{"compound": "La3Ti2RuO9", "space_group": "P4/mmm", "system": "at a pressure of 16 GPa", "method": "PET-OMat-S (machine-learned potential)", "mean atomic volume [A^3/atom]": 11.6}
{"compound": "AuInS2", "space_group": "P3m1", "method": "PBE", "mean atomic volume [A^3/atom]": 26.6}